Computed values

[r2SCAN+rVV10] triclinic C₂H₄LiNaO₅ in P1̄, triclinic: band gap pressure coefficient = -47.0 meV/GPa, calculated band gap volume deformation potential = 1.10 eV, calculated slope of the minimum direct gap vs. ln(V/V_0) = 0.90 eV, inverse volume compressibility = 23.3 GPa